Q: What does PBEsol give for Sr₆Sn₂O (space group P3̄m1)?
A: The E_form is -1.02 eV atom⁻¹.